- Lu₂GaAl₂N₅ in I-4m2: PET-OMAD-S+D3(BJ) (machine-learned potential) c44 48.78 GPa, isotropic Poisson ratio (VRH) 0.353, aggregate compressional wave velocity VP 5.728 km/s, S-wave velocity of the polycrystalline material 2.733 km/s, θD from elastic constants 393.9 K
- In4AlSb5 in R3m: DFT-PBEsol lowest zone-center optical phonon frequency (negative if imaginary) 25.25 cm⁻¹
- In6P2As3Sb in P-4m2: DFT-r2SCAN volume per atom 28.6 A^3/atom
- Zn₄CuGaAs in P4/mmm: DFT-r2SCAN volume per atom 15.8 A^3/atom
- Al₃Co₂ in P-3m1: DFT-PBEsol c33 312.2 GPa, c44 81.60 GPa, isotropic Poisson ratio (VRH) 0.262, aggregate compressional wave velocity VP 7.285 km/s, S-wave velocity of the polycrystalline material 4.138 km/s, θD from elastic constants 577.9 K
- Cu6SnTeSe4S4 in Imm2: DFT-r2SCAN volume per atom 21.0 A^3/atom
- AuS in C2/m, -2.25% biaxial strain in the (100) plane, other dimensions held: rev-vdW-DF2 total energy per atom referenced to zero strain 7.601 meV atom⁻¹, average in-plane stress (σxx + σyy)/2 (tensile > 0) -2.560 GPa
- MoPt₂Au in P4/mmm, on the lattice of MoPt2Cu: EAM (force field) lowest zone-center optical phonon frequency (negative if imaginary) 84.09 cm⁻¹